First-principles data

Compound & Case & Theory & Remark & Isotropic C$\bar{1}$3 HFC of the atom with the most spin, q = -1 [MHz] \\
\hline
Si vacancy with N in place of C beside it near the interface of SiO2 on the polar faces of 4H-SiC & 3.2 Å deep in 4H-SiC, interface 1, Si-face (0001) 4H-SiC/SiO$_2$ & HSE06 & one site in one model; this method missed its lab check & 55.7 \\